AlIr2NbSr in I-4m2, tetragonal by r2SCAN meta-GGA → formation enthalpy -0.65 eV/atom
Ga6AgMg5 in Immm, orthorhombic by r2SCAN meta-GGA → formation enthalpy -0.10 eV/atom
VCoNi2 in I-4m2 by r2SCAN meta-GGA → formation enthalpy -0.14 eV/atom
Pd7Mg3 in C2/m, monoclinic by r2SCAN meta-GGA → formation enthalpy -0.53 eV/atom
Pu3O8 in Cmcm, orthorhombic by r2SCAN meta-GGA → formation enthalpy -2.82 eV/atom
C8H8Br2O in P21 by r²SCAN+rVV10 → formation enthalpy -0.15 eV/atom
Au2CuMg in Fm-3m, cubic by r2SCAN meta-GGA → formation enthalpy -0.34 eV/atom
Li2O2 in Cmce by r2SCAN meta-GGA → formation enthalpy -1.47 eV/atom [lab value: Li2O2 (hexagonal, P63/mmc): formation enthalpy = -636 kJ/mol, or -1.65 eV/atom]
C10H9BrRu in P2_1/m, monoclinic by r²SCAN+rVV10 → formation enthalpy 0.06 eV/atom
WNa6N4 in P6_3mc, hexagonal by r2SCAN meta-GGA → formation enthalpy -0.45 eV/atom
C9H16O4 in P-1 by r²SCAN+rVV10 → formation enthalpy -0.44 eV/atom
Ga2Pd3Ni in Ibam, orthorhombic by r2SCAN meta-GGA → formation enthalpy -0.48 eV/atom
3R graphite (carbon) by r²SCAN+rVV10 → formation enthalpy 0.00 eV/atom [lab value: C (diamond, Fd-3m): formation enthalpy = 1.895 kJ/mol (298 K, relative to graphite)]
Sr2YbSbO6 in P21/c by r2SCAN meta-GGA → formation enthalpy -2.85 eV/atom
GaAg2Ca2 in C2/m, monoclinic by r2SCAN meta-GGA → formation enthalpy -0.35 eV/atom
AlCo2La6 in Immm, orthorhombic by r2SCAN meta-GGA → formation enthalpy -0.12 eV/atom
CmPt2Sn in P6_3/mmc, hexagonal by r2SCAN meta-GGA → formation enthalpy -0.96 eV/atom
Ba2GaRuO6 in Fm-3m by r2SCAN meta-GGA → formation enthalpy -2.25 eV/atom
SrCaAl4O8 in Imm2 by r2SCAN meta-GGA → formation enthalpy -3.32 eV/atom
RuMoV in P4/nmm, tetragonal by r2SCAN meta-GGA → formation enthalpy -0.14 eV/atom
Rb4Pt2AsP in Amm2 by r²SCAN+rVV10 → formation enthalpy -0.53 eV/atom
MgV2O5B in Pbam, orthorhombic by r²SCAN+U → formation enthalpy -2.69 eV/atom
CuPtY in P-6m2, hexagonal by r2SCAN meta-GGA → formation enthalpy -0.80 eV/atom
Pt9MnGe2 in P4/mmm, tetragonal by r2SCAN meta-GGA → formation enthalpy -0.33 eV/atom
Rh6WSc in P4/mmm, tetragonal by r2SCAN meta-GGA → formation enthalpy -0.50 eV/atom
Mn3Tl2S6 in C2/m, monoclinic by r2SCAN meta-GGA → formation enthalpy -0.75 eV/atom
C16H15ClN2OS in P-1 by r²SCAN+rVV10 → formation enthalpy -0.11 eV/atom
ScK2HCl6 in C2/m, monoclinic by r²SCAN+rVV10 → formation enthalpy -2.05 eV/atom
SrNi2TeO6 in R3 by r²SCAN+U → formation enthalpy -1.67 eV/atom
MgBi2Te4 in R-3m, rhombohedral by r²SCAN+rVV10 → formation enthalpy -0.48 eV/atom
SnNb4C2S in P-6m2, hexagonal by r2SCAN meta-GGA → formation enthalpy -0.72 eV/atom
C33H33Fe3MoO3P3 in R3, rhombohedral by r²SCAN+rVV10 → formation enthalpy -0.05 eV/atom